Calculated properties

hybrid DFT (HSE06) gives AlGaIn₂As₄ (space group Pmm2, orthorhombic) (under biaxial strain of +1.2% in the (010) plane) a calculated VBM–CBM gap of 0.92 eV.